compound & system & functional & remark & quadrupole coupling C_Q of ¹⁷O [MHz] & field-gradient asymmetry η \\
\hline
reduced-density amorphous InGaZnO$_4$ (ρ = 5.24 g cm⁻³) & O atom (neighbours Ga at 1.91 Å (which has 4 O), Zn at 1.92 Å (4 O), Ga at 1.94 Å (4 O), Zn at 2.43 Å (4 O); 2.71 Å from the defect) at an O vacancy (charge +2; the missing O was bonded to 2 In and 2 Zn; nearest metals In at 2.0 Å, Zn at 2.2 Å, Zn at 2.3 Å, Ga at 3.4 Å and Ga at 3.8 Å) & r2SCAN & such values missed their lab check; a learned potential made the glass; includes a lasting rearrangement of the glass & 3.88 & 0.06 \\